DFT results

amorphous InGaZnO4 (cooled at 3 K/ps), O vacancy (charge +1; the missing O was bonded to 2 In and 1 Zn; nearest metals In at 2.0 Å, In at 2.1 Å, Zn at 2.1 Å, Ga at 2.9 Å and Zn at 3.4 Å) / LAK on r²SCAN geometries (remark: not checked against measurements; a learned potential made the glass; this form is never the stable one in HSE06) / rms width of the whole ESR spectrum from In, Ga and H hyperfine coupling 346.5 mT / standard deviation σ of the entire In, Ga and H hyperfine pattern in ESR after removing the nucleus with the largest contribution 92.6 mT / spin participation number divided by the number of atoms in the cell (N ≈ 170) 0.052
amorphous In-Ga mixed oxide with a molar In-to-Ga ratio of 1:2, O atom (bonded to 3 In and 1 Ga; 3.44 Å from the defect) at an O vacancy (charge +2; the missing O was bonded to 2 In and 1 Ga; nearest metals Ga at 2.1 Å, In at 2.4 Å, In at 2.7 Å, Ga at 3.0 Å and Ga at 3.4 Å) / LAK on r²SCAN geometries (remark: such values missed their lab check; a learned potential made the glass) / C_Q (e²qQ/h) of ¹⁷O 1.99 MHz